## 3 Co atoms clustered on an α-cristobalite SiO2(101) surface having 4.9 single surface hydroxyls (one OH per Si) per nm²
r2SCAN+rVV10 results
remark: this method missed its lab check; reactions weren't searched for, so a lower one may exist
ΔE (surface-bond-breaking vs lowest-energy intact configuration): -1.98 eV

## ferroelectric orthorhombic HfO2, Si-Si pair (Si_Hf–Si_Hf), charge +1, spin 1/2, about C1 symmetry, nucleus: Hf with 7 O at 2.03 to 2.29 Å, 3.71 Å from the atom with the most spin
PBEsol on HSE06 geometries results
remark: a lower, rearranged state exists; the electron may be partly the host's own; the isotropic part lacks core polarization
Hf-177 isotropic HFCC: -4.74 MHz
¹⁷⁷Hf anisotropic hyperfine parameter b (A∥ = a + 2b): -0.12 MHz

## θ-Al2O3 in C2/m, N on O's site next to a vacancy of Al, charge -2, spin 1, on the Al site with 4 O at a mean 1.77 Å and the O site with 3 Al at a mean 1.83 Å, about Cs symmetry, nucleus: Al with 5 O at 1.84 to 2.09 Å and 1 N at 1.93 Å, 1.93 Å from the atom with the most spin, mean of 2 alike
r2SCAN on HSE06 geometries results
²⁷Al C_Q: -4.25 MHz
spin density integrated over the atom's Voronoi cell: 0.004 electrons